Task: estimate the r²SCAN result for CaIr2Ge4 (Pnma).
Answer: total DOS at the Fermi energy calculated with SOC 0.29 per eV per atom

Q: What does HSE give for CaMnZnH6 (P63/mmc, #194)?
A: The computed minimum vertical gap between the valence and conduction bands is 1.76 eV.

Q: What does r²SCAN give for Ba2Pd8P (Amm2)?
A: The Pd–P nearest-neighbor distance is 2.28 Å, the shortest Pd–Pd distance is 2.69 Å and the Ba–Pd nearest-neighbor distance is 3.10 Å.

Q: What does r²SCAN give for hilgardite-type Ba2B5O9Cl?
A: The number of 5p electrons per barium atom in filled states is 5.9, the VBM-referenced center of mass of the occupied Ba 5p partial DOS is -10.08 eV, the number of 2p electrons per boron atom in filled states is 1.1, the VBM-referenced center of mass of the occupied B 2p partial DOS is -5.09 eV, the number of 2p electrons per oxygen atom in filled states is 5.0 and the VBM-referenced center of mass of the occupied O 2p partial DOS is -2.85 eV.